Computed values

[LDA] Li₂PbIn (I4/mmm, No. 139) (remark: doubtful: it includes the strain energy of another functional's geometry): energy relative to the P4/mmm ordering with 67% unlike pairs = 4.303 meV atom⁻¹